First-principles data

When a regular In atom (as a self-trapping site) near the interface of amorphous HfO2 on amorphous In3GaZn2O8 (site in the amorphous In<sub>3</sub>GaZn<sub>2</sub>O<sub>8</sub> film, 6.2 Å off interface 2, CN = 4 (O)) is calculated with HSE (remark: one site in one model; shallow levels aren't counted), the Fermi-level-independent charge state in the band gap of amorphous In<sub>3</sub>GaZn<sub>2</sub>O<sub>8</sub> is 0.00 e.
When In_Al near the a-Al<sub>2</sub>O<sub>3</sub>/a-In<sub>3</sub>GaZn<sub>2</sub>O<sub>8</sub> interface (site in the amorphous Al<sub>2</sub>O<sub>3</sub> film, 2.0 Å off interface 2, CN = 4 (O)) is calculated with r²SCAN (remark: one site in one model; shallow levels aren't counted), the Fermi-level-independent charge state in the band gap of amorphous In<sub>3</sub>GaZn<sub>2</sub>O<sub>8</sub> is 0.00 e.